Calculated properties

r²SCAN gives an O atom (bonded to 4 Zn; 2.97 Å from the defect) at an O vacancy (charge +2; the missing O was bonded to 1 In, 1 Ga and 2 Zn; nearest metals Ga at 2.4 Å, In at 2.5 Å, Zn at 2.5 Å, Zn at 2.8 Å and Ga at 3.2 Å) in low-density a-InGaZnO<sub>4</sub> (ρ = 5.53 g/cm³) (remark: not checked against measurements; a learned potential made the glass; without the cell's charged background, about 0.2 eV higher per unit of positive charge; with the core hole its sign may differ) an initial-state oxygen 1s core-electron binding energy minus its mean value in the film without defects of -0.39 eV and an initial-state oxygen 1s core-electron binding energy minus that of the same atom without the defect of 0.36 eV.